Within r2SCAN meta-GGA, greenockite (CdS) (under uniaxial strain of +2% in the [11-20] direction, other dimensions fixed) is found to have a mean NN distance of 2.562 Å, a smallest first-neighbour distance of sulfur of 2.562 Å and a longest S–neighbour distance in the first coordination sphere of 2.568 Å.

Within GGA-PBEsol, D019 Fe3Ga (+1.6% (10-10) biaxial strain, out-of-plane dimension fixed) is found to have a mean NN distance of 2.476 Å, a smallest first-neighbour distance of iron of 2.449 Å and a longest Fe–neighbour distance in the first coordination sphere of 2.700 Å.

Ca2MgGa3 in R-3m (in the unit cell of Ca2MgAl3) was studied in r2SCAN meta-GGA, where its mean NN distance equals 3.042 Å and its ⟨d_NN⟩ (Ga site, 6-fold coordination) equals 2.889 Å.

Cu4As in I4/m (under uniaxial strain of +2.4% in the [110] direction, other dimensions fixed) was studied in r2SCAN meta-GGA, where its mean NN distance equals 2.559 Å, its smallest first-neighbour distance of arsenic equals 2.564 Å and its longest As–neighbour distance in the first coordination sphere equals 2.672 Å.

CdSiPBi in I2_12_12_1 (under uniaxial strain of +2.4% in the [010] direction, other dimensions fixed) was studied in r2SCAN meta-GGA, where its mean NN distance equals 2.495 Å, its smallest first-neighbour distance of cadmium equals 2.684 Å and its longest Cd–neighbour distance in the first coordination sphere equals 2.869 Å.

M-type LuTaO4 (under uniaxial strain of -1.5% in the [001] direction, other dimensions fixed) was studied in r2SCAN meta-GGA, where its mean NN distance equals 1.948 Å, its smallest first-neighbour distance of tantalum equals 1.859 Å and its longest Ta–neighbour distance in the first coordination sphere equals 1.937 Å.

Within r2SCAN meta-GGA, LuCoC2 in Amm2 (+2.25% shear deformation between [001] and [010]) is found to have a mean NN distance of 1.797 Å, a smallest first-neighbour distance of carbon of 1.376 Å and a longest C–neighbour distance in the first coordination sphere of 1.376 Å.

Within HSE06 hybrid DFT, CaSe2 in C2/c (in the unit cell of SrSe2) is found to have a mean NN distance of 2.660 Å and a ⟨d_NN⟩ (Ca site, 8-fold coordination) of 3.204 Å.

V3N in P6_322 (in the unit cell of W3N) was studied in r2SCAN meta-GGA, where its mean NN distance equals 2.021 Å and its ⟨d_NN⟩ (V site, 2-fold coordination) equals 2.021 Å.

Within r2SCAN meta-GGA, ScS in P-6m2 (on the lattice of ScSe) is found to have a mean NN distance of 2.761 Å and a ⟨d_NN⟩ (S site, 6-fold coordination) of 2.761 Å.

Within r2SCAN meta-GGA, YPdCu4 in R3m (in the unit cell of YPdAu4) is found to have a mean NN distance of 2.760 Å and an average distance from the Cu site to its first coordination shell of 2.970 Å.

Within r2SCAN meta-GGA, PbTiO3 in Pm-3m (in the unit cell of PbWO3) is found to have a mean NN distance of 2.166 Å and a ⟨d_NN⟩ (Ti site, 6-fold coordination) of 2.001 Å.

Within r2SCAN+rVV10, FeCoS2 in P-4m2 (on the lattice of MnCoS2) is found to have a mean NN distance of 2.157 Å and a ⟨d_NN⟩ (Fe site, 4-fold coordination) of 2.157 Å.

hexagonal FeGe in P6/mmm (+3% biaxial strain in the (10-10) plane, other dimensions held) was studied in r2SCAN meta-GGA, where its mean NN distance equals 2.530 Å, its smallest first-neighbour distance of germanium equals 2.512 Å and its longest Ge–neighbour distance in the first coordination sphere equals 2.575 Å.

Within r2SCAN meta-GGA, AlBNP in Pmc2_1 (+3% (001) biaxial strain, out-of-plane dimension fixed) is found to have a mean NN distance of 1.806 Å, a smallest first-neighbour distance of phosphorus of 2.078 Å and a longest P–neighbour distance in the first coordination sphere of 2.078 Å.

MgPd2O3 in C2/m (in the unit cell of MgNi2O3) was studied in GGA-PBEsol, where its mean NN distance equals 2.022 Å and its ⟨d_NN⟩ (Pd site, 6-fold coordination) equals 2.117 Å.